Formula, Space group, Case, Method, Remark, Substitutional energy [eV]
RbLiCrO4, #173, "S dopant on an O site (5-fold site), sublattice concentration 1/24", hybrid DFT (HSE06), doubtful: it includes the strain energy of another functional's geometry, 2.41
PtNi3O6, #146, "Pd dopant on a Ni site (site 3 of 3), sublattice concentration 1/12", r2SCAN+rVV10, -, 1.88
SrCaS2O8, #164, "N dopant on an O site (1-fold site), sublattice concentration 1/24", DFT (r2SCAN), -, 5.43
Ta2Nb2W7Mo, P3m1, "Ti substituting for Nb (14-fold site), 1 in 6", DFT-PBEsol, -, -0.04
ZrTi2N, #65, "Nb dopant on a Ti site, sublattice concentration 1/18", GAM, doubtful: it includes the strain energy of another functional's geometry, 0.40
BaZn2Sb2, I4/mmm, "Si substituting for Sb, 1 in 10", SevenNet-0 (machine-learned potential), -, 0.80
Ti2RhSi2, #127, "Ge dopant on a Si site, sublattice concentration 1/12", DFT (r2SCAN), -, 0.56
Hf2Ge, #140, "Ru dopant on a Hf site, sublattice concentration 1/16", OFR2, doubtful: it includes the strain energy of another functional's geometry, 1.29